TlBa2O3Br (space group P4/nmm, #129) by HSE → calculated minimum direct energy gap 2.18 eV
Lu3NCl6 (space group C2/m, #12) by r2SCAN+rVV10 → V/N 23.5 Å³ per atom
Rb2Bi2(SeO3)3F2 (space group Cm, #8) by r²SCAN → bulk modulus K 40 GPa
LiMgC2N (space group P63mc, #186) by r2SCAN+rVV10 → E_form -0.28 eV per atom
BaZnSb (space group P-62m, #189) by r²SCAN → E_form -0.63 eV per atom
Mn2O3(OH) (space group Pm) by r2SCAN+U → site magnetic moment (max.) 3.26 Bohr magnetons, saturation magnetisation μ_0M_s 0.00 T, energy of the lowest non-ferromagnetic order relative to the ferromagnetic state -18.8 meV per magnetic atom
Ba2CoO3 (space group P4/nmm, #129) by r²SCAN → total magnetic moment per atom 0.00 Bohr magnetons per atom
Be2NH (space group R-3m) by derived from diffusion Monte Carlo on cohesion (with LDA's fixed nodes, against r2SCAN) → DMC lowering of the cohesive energy 0.20 eV per atom
Hf2PdCu (space group Amm2) by GGA-PBE → bulk modulus K 138 GPa
Cs2ReSe4 (space group Pnma, #62) by r2SCAN+rVV10 → total magnetic moment per atom 0.14 Bohr magnetons per atom
cubic perovskite caesium lead iodide by rev-vdW-DF2 (remark: the crystal is unstable) → iodine loss energy referenced to the elemental solid 0.82 eV per I atom
WNBr3 (space group Cmc21, #36) by r2SCAN+rVV10 → E_form -0.54 eV per atom